Calculated properties

With GGA-PBEsol, we obtain for NiPtAl14 [Cmmm] a mean nearest-neighbour (NN) distance of platinum for a coordination number of 12 of 2.754 angstrom.